{"compound": "cubic Ta4SiSe8", "space_group": "F-43m", "system": "(001)-oriented surface, 15.5 Å thick film", "method": "DFT-r2SCAN", "electronic density of states near the Fermi level (within about 0.2 eV) [states/eV per atom]": 0.307}